Q: What does r2SCAN+rVV10 give for PbTi2C MAX phase?
A: The calculated bandgap is 0.00 eV.

Q: What does r2SCAN meta-GGA give for rhombohedral KIO3?
A: The calculated bandgap is 2.93 eV.
Experimentally, KIO3 (P1) has an optical gap of 4.02 eV (single crystal, 298 K, optical absorption edge).